Sr2NpHfO6 [C2/m] was studied in r2SCAN+U, where its nearest neighbours (Hf–O) equals 2.09 Å, its nearest neighbours (Np–O) equals 2.23 Å and its nearest neighbours (Sr–O) equals 2.50 Å.

Within DFT (r2SCAN), MnPdAuZn [I-4m2, No. 119] is found to have an interband ε2 (3 eV) of 12 and an interband ε2 (5 eV) of 6.5.

Within DFT (r2SCAN), Zr4SiSb7 [Pm] is found to have a mean Bader basin volume (Zr) of 15.5 Å³, a mean Bader basin volume (Si) of 20.7 Å³ and a mean Bader basin volume (Sb) of 28.1 Å³.

Within r2SCAN shifted to the HSE06 gap, Zr(SeO3)2 [P21/c, No. 14] is found to have a refractive index at 589 nm (at 8° from c) of 1.79, a refractive index at 589 nm (along b) of 1.92 and a refractive index at 589 nm (nearly perpendicular to the bc plane) of 1.95.

KBaTaS4 [P21/m, No. 11] was studied in r2SCAN+rVV10, where its quadrupole coupling size (Ba) equals 33.3 MHz, its highest NQR line (Ba) equals 18.5 MHz, its field gradient Vzz (Ta) equals -10.4 ×10²¹ V/m², its field gradient's asymmetry (Ta) equals 0.28, its quadrupole coupling size (Ta) equals 800 MHz and its highest NQR line (Ta) equals 170 MHz.

Within DFT (r2SCAN), Mg4Rh2PdAg [R-3m, No. 166] is found to have a states at the Fermi level of 0.25 per eV per atom.

Sr2CaAuN [P4/mmm] was studied in r2SCAN+rVV10, where its elastic constant (C11) equals 98.7 GPa, its elastic constant (C12) equals 23.1 GPa, its elastic constant (C13) equals 25.5 GPa, its elastic constant (C33) equals 115 GPa, its elastic constant (C44) equals 22.5 GPa and its elastic constant (C66) equals 19.2 GPa.

Within DFT (r2SCAN), Hf2NbCo2 [Immm, No. 71] is found to have a colour CIELAB (L*) of 83, a colour CIELAB (a*) of -2, a colour CIELAB (b*) of 4 and a colour CIELAB (C*) of 5.

Mg8Pt2Zn [Immm, No. 71] was studied in DFT (r2SCAN), where its colour CIELAB (L*) equals 85, its colour CIELAB (a*) equals 0.00, its colour CIELAB (b*) equals -2 and its colour CIELAB (C*) equals 2.

KCu2PdBr8 [P-1] was studied in r2SCAN+U+rVV10, where its net moment equals 0.0 μB per atom.

Within DFT (r2SCAN), Ni5SiB [P4/mmm] is found to have a width of hyperbolic range of 0.00 eV and a mean interband ε2 from 800 to 2500 nm of 42.

AgB2S4O16 [P-1, No. 2] was studied in DFT (r2SCAN), where its elastic constant (C44) equals 31.6 GPa, its elastic constant (C55) equals 15.2 GPa, its elastic constant (C66) equals 7.2 GPa, its elastic constant (C14) equals -5.4 GPa, its elastic constant (C15) equals -3.2 GPa and its elastic constant (C16) equals -4.1 GPa.

SrCa2AuN [P4/mmm, No. 123] was studied in DFT (r2SCAN), where its colour CIELAB (L*) equals 47, its colour CIELAB (a*) equals 12, its colour CIELAB (b*) equals -19 and its colour CIELAB (C*) equals 23.

ZrMoAl [Amm2, No. 38] was studied in DFT (r2SCAN), where its width of hyperbolic range equals 0.00 eV and its mean interband ε2 from 800 to 2500 nm equals 52.

Within r2SCAN+rVV10, Ag2VSe4 [P-42m, No. 111] (remark: metallic, and in good metals electrons carry most of the heat) is found to have a bulk over shear modulus of 3.37, a longitudinal sound speed of 2.47 km/s, a transverse sound speed of 1.14 km/s, a mean sound speed of 1.28 km/s, a Debye temperature of 127 K and a minimum lattice thermal conductivity of 0.29 W/(m K).

KNiPdBr6 [C2, No. 5] was studied in r2SCAN+U+rVV10, where its distance to the next valence band of its spin equals 0.78 eV.